First-principles data

cubic Ba2 O6 Si1 Ti1 [No. 225] by MACE-MPA-0+D3(BJ) (machine-learned potential) → bulk modulus 195 GPa
tetragonal Al1 Ga1 N3 Y1 [No. 107] by SevenNet-0+D3(BJ) (machine-learned potential) → energy of formation -0.99 eV per atom